Simulation summary

* La-Pd-Ga compound LaPdGa (P6̄m2): HSE06 lowest ω_opt(Γ) (< 0 if imaginary) 99.14 1/cm
* cobalt nickel zinc nitride Co₂NiZnN (P4/mmm): PBEsol lowest ω_opt(Γ) (< 0 if imaginary) 153.1 1/cm